Simulation summary

1. monoclinic cobalt phosphoselenide (CoPSe) in P2₁/c, (100) face, 11.1 Å thick layer: HISS (remark: doubtful: it includes the strain energy of another functional's geometry) surface energy per unit area 0.69 J/m^2
2. Ta2Nb5Co6 in R-3m, (10-11) surface, 8.4 Å film: DFT (r2SCAN) surface energy per unit area 3.06 J/m^2